Calculated properties

TASK predicts that a sheet of VSe2H has an ionisation energy of 5.99 eV.
rVV10 gives a sheet of LuOBr an ionisation energy of 7.17 eV.
HSE06+D3 gives a sheet of ZrSeHI (remark: doubtful) an ionisation energy of 4.93 eV.
rVV10 gives a sheet of SiP (bilayer, parallel stacking, P over P) an ionisation energy of 5.77 eV.
MGGAC predicts that a sheet of SnAt2 has an ionisation energy of 5.73 eV.
rev-vdW-DF2 gives a sheet of In2SeS (bilayer, parallel stacking, S over In) (remark: doubtful) an ionisation energy of 5.84 eV.
r²SCAN gives a sheet of Sc2Se3 (bilayer, parallel stacking, Se over Sc) an ionisation energy of 6.65 eV.
EV93 gives a sheet of SnHgSe2 (remark: doubtful) an ionisation energy of 4.32 eV.
HSE03 gives a sheet of NpO2F2 (bilayer, parallel stacking, O over O) an ionisation energy of 9.42 eV.
HSE12s predicts that a sheet of SrH2S2 has an ionisation energy of 6.06 eV.
rVV10 predicts that a sheet of BSe (two layers, turned 180°, Se over a hollow) has an ionisation energy of 5.51 eV.
TASK gives a sheet of NiO2 (two layers, parallel, O over a deeper O) an ionisation energy of 8.51 eV.
r2SCAN+D3(BJ) predicts that a sheet of Te2Se (two layers, turned 180°, Te over Te) (remark: doubtful) has an ionisation energy of 5.85 eV.
MVS predicts that a sheet of GaSe has an ionisation energy of 6.33 eV.
HSE12 gives a sheet of PbAt2 (double layer, interlayer rotation 180°, At over a subsurface At site) an ionisation energy of 6.42 eV.
r2SCAN+D3(BJ) gives a sheet of PbZnSeTe (two layers, turned 180°, Se over Zn) (remark: doubtful) an ionisation energy of 5.55 eV.